Y3Mg3Ir2Pt in P-62m
functional: r2SCAN meta-GGA
average net Bader charge per Y atom: 1.64 e
average net Bader charge per Mg atom: 1.46 e
average net Bader charge per Ir atom: -2.97 e
average net Bader charge per Pt atom: -3.38 e

InGeF3 in #11
functional: r2SCAN meta-GGA
r2SCAN band gap without spin-orbit coupling: 2.97 eV